DFT results

ε-InSe was studied in PBE+D3(BJ), where its V/N equals 29.3 Å3/atom.
Mg5Zn3Se8 (R3m) was studied in MACE-MPA-0 (machine-learned potential), where its V/N equals 20.5 Å3/atom.